First-principles data

crystal  symmetry  case  theory  remark  result
bare TiN(100) slab  -  reaction SiH3(NSi2H6) → SiH3* + NSi2H6*, in-plane cell area 1.16 nm²  r2SCAN+rVV10  not checked against measurements; the product isn't quite the equation's  reaction energy (from the separated reactants to the adsorbed products) -1.86 eV
Pd3Si  #62  r2SCAN-relaxed structure, c < a < b  r2SCAN + spin-orbit coupling + Boltzmann transport with a constant mean free path  not checked against measurements  transverse orbital magnetoresistance Δρ/ρ (averaged over three axes, with field times mean free path at 100 T nm) 3.2 %; transverse orbital magnetoresistance Δρ/ρ (averaged over three axes, with field times mean free path at 1000 T nm) 87 %; longitudinal orbital magnetoresistance Δρ/ρ (averaged over three axes, with field times mean free path at 100 T nm) 1.6 %; longitudinal orbital magnetoresistance Δρ/ρ (averaged over three axes, with field times mean free path at 1000 T nm) 26 %
InGaZnO4 (amorphous)  -  O atom (bonded to 1 Ga and 3 Zn; to 1 Ga and 2 Zn without the defect; 3.09 Å from the defect) at interstitial H (charge -1; as H on metal; nearest metals Zn at 1.6 Å, Ga at 1.7 Å, Zn at 3.0 Å, Zn at 3.2 Å and Ga at 3.3 Å)  r2SCAN  not checked against measurements; a learned potential made the glass; usually not the lowest form at this charge; without the cell's charged background, about 0.2 eV higher per unit of positive charge; with the core hole its sign may differ  initial-state O 1s binding-energy shift (relative to its element's mean in the defect-free film) 0.29 eV; initial-state O 1s binding-energy shift (relative to the same atom without the defect) -0.09 eV
Si0.5Ge0.5(001)-(2×1) at the Si in-plane lattice parameter (ε = −2.0%), otherwise clean  -  reaction BCl2* → BCl* + Cl* (decomposition of an adsorbed fragment; the group's Cl moves to a surface Si atom that is two bonds from its site, and its B atom bonds to a surface Ge atom that is two bonds from its site) at the two atoms of one dimer (Si-BCl2 and Si-Cl), in-plane supercell area 2.36 nm²  transition-state theory on HSE06-D3(BJ)//r2SCAN+rVV10  r2SCAN+rVV10 missed its lab check on barriers; a state with two lone dangling bonds may have a lower, spin-polarized form; one random arrangement of the alloy  log10 of the rate constant of crossing the barrier in s⁻¹ (from the start of the path, 400 °C) 6.7; log10 of the rate constant of crossing the barrier in s⁻¹ (from the start of the path, 600 °C) 8.1; log10 of the rate constant of crossing the barrier in s⁻¹ (from the start of the path, 800 °C) 8.9; log10 of the rate constant of crossing the barrier in s⁻¹ (from the start of the path, 1000 °C) 9.5
gaseous Rh(NH3)  -  name: amminerhodium  B2GP-PLYP-D3(BJ)//ωB97X-D3(BJ)  not checked against measurements; spin-contaminated; more diffuse functions might bind the anion more; the ion is at best metastable; a dipole-bound anion wouldn't show in this basis  adiabatic electron affinity 0.05 eV
an extra Mo atom in amorphous Ru50Ti50  -  relaxed from the largest voids, mean over sites  PBEsol on r2SCAN geometries  the same calculation in r2SCAN missed its lab check; a learned potential made the glass; single hops understate the barrier to diffusion  barrier of the easiest single hop 1.31 eV
a-In–Ga–Zn–O with cation ratio In:Ga:Zn = 2:1:3  -  In atom (with a share of the trapped electrons; neighbours O at 2.16, 2.17, 2.23, 2.28 and 2.31 Å; nearest metal Ga at 2.87 Å; 2.14 Å from the defect) at an O vacancy (charge 0; the missing O was bonded to 2 In, 1 Ga and 1 Zn; nearest metals Ga at 1.7 Å, In at 2.1 Å, In at 2.4 Å, Zn at 2.7 Å and Zn at 2.9 Å)  r2SCAN  a learned potential made the glass; it may ionize in a larger cell  gain of s electrons in the atom's sphere (relative to the same atom without the defect) 0.07
a free-standing (100) film of 6 cation layers cut from monoclinic (P21/c) ZrO2  -  with 2 × (O added as a peroxide) on each face per 28 Å² cell  PBEsol on r2SCAN+rVV10 geometries  not checked against measurements  surface energy (mean of both faces, relative to the crystal and free O2 at 0 K) 1.80 J/m²; energy relative to the bulk monoclinic (P21/c) phase and free O2 at 0 K 517.4 meV per cation; energy change from the bare film (per O added as a peroxide, taking up O2, negative if favorable) 0.172 eV; magnitude of the difference between its faces' vacuum levels 0.00 eV